Calculated properties

formula & system & functional & remark & log₁₀ of the reaction probability per gas-surface collision at 300 °C, without blocking by the layer \\
\hline
reaction Ru(PhEt)(chd)* → Ru(PhEt)* + chd* on Ru(0001) precovered with 7.5 O per nm² & 1.59 nm² cell, PhEt: ethylbenzene, chd: 1,3-cyclohexadiene & harmonic transition-state theory on r2SCAN+rVV10//rev-vdW-DF2 & the same calculation in rev-vdW-DF2 missed its lab check on clean surfaces' barriers; the path may rise further; any barrier to entering the layer is left out; only an estimate, as no saddle converged; may be too fast, as any rise to the separated fragments isn't counted & -1.5 \\
bond-breaking step HCOOH* → COOH* + hydrogen adatom on molybdenum (321) with a preadsorbed C6H6 density of 1.2 nm⁻² & surface cell area 1.67 nm² & harmonic transition-state theory on r2SCAN+rVV10//rev-vdW-DF2 & the same calculation in rev-vdW-DF2 missed its lab check on clean surfaces' barriers; any barrier to entering the layer is left out & 0.0 \\